Calculated properties

F16Sn6Ti (space group C2/c) | r²SCAN+rVV10 | shortest Ti–F bond length: 1.86 Å | shortest Sn–F bond length: 2.07 Å
Br3Mo (space group P6_3/mcm) | r²SCAN+U+rVV10 | shortest Mo–Br bond length: 2.62 Å
Ca4NiSn8 (space group Pmm2) | r2SCAN | shortest Ni–Sn bond length: 2.48 Å | nearest-neighbour Sn–Sn distance: 2.94 Å | shortest Ca–Sn bond length: 3.25 Å
CaGaSi (space group P-6m2) | r2SCAN | shortest Ga–Si bond length: 2.37 Å | shortest Ca–Ga bond length: 3.23 Å
IrNiS4V (space group Imma) | r2SCAN | shortest Ni–S bond length: 2.21 Å | shortest Ir–S bond length: 2.38 Å | shortest V–S bond length: 2.39 Å
CaCu8Pd3 (space group P3m1) | r2SCAN | nearest-neighbour Cu–Cu distance: 2.37 Å | shortest Pd–Cu bond length: 2.71 Å | shortest Ca–Cu bond length: 2.85 Å
AgF7Mg2Rb2 (space group I4/mmm) | r2SCAN | shortest Mg–F bond length: 1.94 Å | shortest Ag–F bond length: 2.77 Å | shortest Rb–F bond length: 2.82 Å
ordered NiGa0.25Al0.75 (space group P4/mmm) | r2SCAN | shortest Ni–Al bond length: 2.48 Å | shortest Ni–Ga bond length: 2.49 Å
Fe5K3O24P6 (space group C2/c) | r²SCAN+U | shortest P–O bond length: 1.51 Å | shortest Fe–O bond length: 1.89 Å | shortest K–O bond length: 2.59 Å
AlIn2O6Sc (space group R3) | r2SCAN | shortest Al–O bond length: 1.90 Å | shortest Sc–O bond length: 2.04 Å | shortest In–O bond length: 2.11 Å
CaFe2Si3 (space group Cmcm) | r2SCAN | shortest Fe–Si bond length: 2.31 Å | shortest Ca–Si bond length: 3.08 Å
KHf2S4 (space group P2/m) | r²SCAN+rVV10 | shortest Hf–S bond length: 2.54 Å | shortest K–S bond length: 3.12 Å
O24Pd5Sr15 (space group R32) | r2SCAN | shortest Pd–O bond length: 2.02 Å | shortest Sr–O bond length: 2.44 Å
Ag2Al6F34Sr7 (space group C2/m) | r2SCAN | shortest Al–F bond length: 1.79 Å | shortest Ag–F bond length: 2.27 Å | shortest Sr–F bond length: 2.41 Å
Mg3S4Sc (space group Cmmm) | r2SCAN | shortest Mg–S bond length: 2.57 Å | shortest Sc–S bond length: 2.60 Å
Mg5InBi4 (space group C2/m) | r²SCAN+rVV10 | shortest Mg–Bi bond length: 2.87 Å | shortest In–Bi bond length: 3.13 Å
F6Li2NiTl2 (space group R-3m) | r²SCAN+U | shortest Li–F bond length: 1.78 Å | shortest Ni–F bond length: 2.02 Å | shortest Tl–F bond length: 2.72 Å
FNdTe (space group P4/nmm) | r2SCAN | shortest Nd–F bond length: 2.58 Å | shortest Nd–Te bond length: 3.21 Å
Au3Mg4Pd (space group R-3m) | r2SCAN | shortest Mg–Au bond length: 2.74 Å | shortest Mg–Pd bond length: 2.80 Å
Ag2Ca3P4Sn2 (space group P-3m1) | r²SCAN+rVV10 | shortest Ag–P bond length: 2.42 Å | shortest Sn–P bond length: 2.77 Å | shortest Ca–P bond length: 2.97 Å
Hf3RuN (space group Cmcm) | r2SCAN | shortest Hf–N bond length: 2.26 Å | shortest Hf–Ru bond length: 2.71 Å
C10H14B2Cl4CuN2O4 (space group P-1) | r²SCAN+rVV10 | shortest H–O bond length: 0.98 Å | shortest N–H bond length: 1.03 Å | shortest H–C bond length: 1.08 Å | shortest B–O bond length: 1.35 Å | nearest-neighbour C–C distance: 1.38 Å | shortest H–Cl bond length: 2.14 Å
Li4HgAs2 (space group R-3m) | r2SCAN | shortest Hg–As bond length: 2.49 Å | shortest Li–As bond length: 2.62 Å
AuCoPd4 (space group Pmmm) | r2SCAN | nearest-neighbour Pd–Pd distance: 2.60 Å | shortest Co–Pd bond length: 2.71 Å | nearest-neighbour Au–Au distance: 2.76 Å